According to HSE06, a calcium substitutional on aluminum paired with a hafnium substitutional on aluminum in AlN (charge -1, spin 1/2, about C1 symmetry, nucleus: Al with 4 N at 1.84 to 1.93 Å, 3.07 Å from the atom with the most spin) (remark: the isotropic part lacks core polarization) has a principal ²⁷Al hyperfine value (smallest in size) of 8.32 MHz, a principal ²⁷Al hyperfine value (middle in size) of -11.0 MHz and a principal ²⁷Al hyperfine value (largest in size) of -11.1 MHz.
At the HSE06 level, a calcium substitutional on aluminum paired with a chlorine substitutional on oxygen in corundum (Al2O3) (charge +2, spin 1, about C1 symmetry, nucleus: Al with 6 O at 1.80 to 2.11 Å, 5.9 Å from the atom with the most spin) (remark: the isotropic part lacks core polarization) shows a principal ²⁷Al hyperfine value (smallest in size) of -12.5 MHz, a principal ²⁷Al hyperfine value (middle in size) of -13.4 MHz and a principal ²⁷Al hyperfine value (largest in size) of -13.7 MHz.